Calculated properties

With DD-PBE0 on HSE06 geometries, we obtain for a B-site vacancy adjacent to an interstitial H atom (V_{B}–H_{i}) in boron nitride (BN) (F-43m) (defect charge 0, total spin 1, approximate point group C3v) a total spin population on the B atoms of -0.03 electrons, a total spin population on the H atoms of 0.03 electrons and a total spin population on the N atoms of 2.00 electrons.